DFT results

DFT-LDA predicts that potassium iron selenide (KFe4Se4) (Amm2, #38) (compare: mixture) has a DFT-LDA atomic volume of 19.65 Å³ per atom, a LDA formation energy of -0.444 eV per atom and a LDA max. site moment of 0.00 μ_B.
DFT-LDA gives Ru8B7P (Amm2) (compare: mixture) a DFT-LDA atomic volume of 10.16 Å³ per atom and a LDA formation energy of -0.354 eV per atom.
DFT-LDA gives Ba3MoO6 (P21/c) (compare: mixture) a DFT-LDA atomic volume of 16.00 Å³ per atom and a LDA formation energy of -2.902 eV per atom.
DFT-LDA predicts that Be2PdS3 (P42/mmc) (compare: mixture) has a DFT-LDA atomic volume of 15.11 Å³ per atom and a LDA formation energy of -0.891 eV per atom.